First-principles data

1. Ir1 La3 Pt1 (C2/m): MACE-MPA-0 (machine-learned potential) E_f -0.84 eV/atom
2. Ga2 Ge2 Y5 (Cm): r2SCAN E_f -0.83 eV/atom
3. chalcopyrite silver aluminum disulfide, Hf_Ag center, 1/8 substitution: WC (remark: doubtful: the moment doesn't fit the electron count, so bands are partly filled on this k-mesh) cell spin magnetic moment 2.807 μ_B, maximum site-projected spin moment 1.461 μ_B
4. Ba1 Cu6 Se1 Te6 (P2), I_Te center (site 2 of 4), 1/12 substitution: SevenNet-0+D3(BJ) (machine-learned potential) energy of substitution -0.69 eV